First-principles data

crystal & symmetry & system & functional & remark & result \\
\hline
monoclinic hafnium oxide & - & defect pair of an O vacancy and Sn substituting for Hf, charge -1, spin 1/2, on the O site with 3 Hf at a mean 2.08 Å, about C1 symmetry, nucleus: O with 3 Hf at 2.09 to 2.14 Å and 1 Sn at 2.44 Å, 2.44 Å from the atom with the most spin & DD-PBE0 on HSE06 geometries & - & ¹⁷O hyperfine coupling (A$_{xx}$ + A$_{yy}$ + A$_{zz}$)/3 -62.4 MHz; anisotropic ¹⁷O hyperfine coupling constant b (A∥ = a + 2b) -6.62 MHz; ¹⁷O quadrupolar coupling constant C$_{Q}$ 0.42 MHz; Voronoi spin population of the atom 0.058 electrons \\
α-quartz SiO2 & P3221 & F on O's site next to interstitial F, charge -1, spin 1/2, about C1 symmetry, nucleus: O with 2 Si at 1.61 to 1.65 Å, 1.65 Å from the atom with the most spin & HSE06 & this charge is never the stable one & ¹⁷O hyperfine coupling (A$_{xx}$ + A$_{yy}$ + A$_{zz}$)/3 -56.1 MHz; anisotropic ¹⁷O hyperfine coupling constant b (A∥ = a + 2b) -4.15 MHz; ¹⁷O quadrupolar coupling constant C$_{Q}$ -5.72 MHz; asymmetry of the EFG tensor 0.18; Voronoi spin population of the atom 0.028 electrons; s-projected spin magnetization within the atom's PAW sphere 0.006 electrons \\